{"formula": "Ag2In2GeS6", "sg": "Cc", "measured": "density = 4.6604 g/cm³ (monoclinic, calculated from X-ray cell, X-ray diffraction)", "xc": "r2SCAN+rVV10", "theoretical density [g cm⁻³]": 4.67, "signed distance to the hull of all other phases (positive above) [meV per atom]": -1, "cohesive energy of the solid [eV/atom]": 3.63}
{"formula": "Pb3ZrTi2O9", "sg": "Pmm2", "xc": "r2SCAN", "theoretical density [g cm⁻³]": 7.75, "signed distance to the hull of all other phases (positive above) [meV per atom]": 23, "cohesive energy of the solid [eV/atom]": 5.86}
{"formula": "antiperovskite Mn3PdN", "sg": "Pm-3m", "xc": "r2SCAN", "theoretical density [g cm⁻³]": 7.52, "signed distance to the hull of all other phases (positive above) [meV per atom]": -31, "cohesive energy of the solid [eV/atom]": 4.26, "Fermi-level density of states [per eV per atom]": 0.39}
{"formula": "PON", "sg": "I212121", "xc": "r2SCAN+rVV10", "theoretical density [g cm⁻³]": 2.79, "signed distance to the hull of all other phases (positive above) [meV per atom]": -58, "cohesive energy of the solid [eV/atom]": 5.04}
{"formula": "ScPdZn", "sg": "Cmcm", "xc": "r2SCAN", "theoretical density [g cm⁻³]": 7.04, "signed distance to the hull of all other phases (positive above) [meV per atom]": -42, "cohesive energy of the solid [eV/atom]": 3.94, "Fermi-level density of states [per eV per atom]": 0.53}
{"formula": "IrVO5", "sg": "C2/c", "xc": "r2SCAN+U", "theoretical density [g cm⁻³]": 5.86, "signed distance to the hull of all other phases (positive above) [meV per atom]": 54, "Fermi-level density of states [per eV per atom]": 0.11}
{"formula": "Ba2GeP2", "sg": "P21/c", "xc": "r2SCAN", "theoretical density [g cm⁻³]": 4.54, "signed distance to the hull of all other phases (positive above) [meV per atom]": -27, "cohesive energy of the solid [eV/atom]": 4.00}
{"formula": "Ba3V4O13", "sg": "C2/c", "xc": "r2SCAN", "theoretical density [g cm⁻³]": 4.05, "signed distance to the hull of all other phases (positive above) [meV per atom]": 2, "cohesive energy of the solid [eV/atom]": 6.04}
{"formula": "Sr2Au15Sn2", "sg": "R-3m", "xc": "r2SCAN", "theoretical density [g cm⁻³]": 14.29, "signed distance to the hull of all other phases (positive above) [meV per atom]": 25, "cohesive energy of the solid [eV/atom]": 3.51, "Fermi-level density of states [per eV per atom]": 0.29}
{"formula": "SnNb2O6", "sg": "C2/c", "xc": "r2SCAN", "theoretical density [g cm⁻³]": 5.67, "signed distance to the hull of all other phases (positive above) [meV per atom]": -29, "cohesive energy of the solid [eV/atom]": 6.27}
{"formula": "ordered Sn0.5Ge0.5O2", "sg": "P3121", "xc": "r2SCAN", "theoretical density [g cm⁻³]": 4.69, "signed distance to the hull of all other phases (positive above) [meV per atom]": 226, "cohesive energy of the solid [eV/atom]": 4.70}
{"formula": "Sc2CrC3", "sg": "Pbam", "xc": "r2SCAN", "theoretical density [g cm⁻³]": 4.42, "signed distance to the hull of all other phases (positive above) [meV per atom]": 14, "cohesive energy of the solid [eV/atom]": 6.21, "Fermi-level density of states [per eV per atom]": 0.34}
{"formula": "ScHf3N4", "sg": "Cmmm", "xc": "r2SCAN", "theoretical density [g cm⁻³]": 11.50, "signed distance to the hull of all other phases (positive above) [meV per atom]": 8, "cohesive energy of the solid [eV/atom]": 7.33, "Fermi-level density of states [per eV per atom]": 0.27}
{"formula": "Nb3BeC", "sg": "Cmcm", "xc": "r2SCAN", "theoretical density [g cm⁻³]": 7.22, "signed distance to the hull of all other phases (positive above) [meV per atom]": -11, "cohesive energy of the solid [eV/atom]": 6.58, "Fermi-level density of states [per eV per atom]": 0.46}
{"formula": "Zr3InH2", "sg": "P4/mmm", "xc": "r2SCAN", "theoretical density [g cm⁻³]": 7.01, "signed distance to the hull of all other phases (positive above) [meV per atom]": 95, "cohesive energy of the solid [eV/atom]": 4.43, "Fermi-level density of states [per eV per atom]": 0.42}
{"formula": "SnSb2Te3", "sg": "P3m1", "xc": "r2SCAN", "theoretical density [g cm⁻³]": 6.23, "signed distance to the hull of all other phases (positive above) [meV per atom]": 7, "cohesive energy of the solid [eV/atom]": 2.68, "Fermi-level density of states [per eV per atom]": 0.02}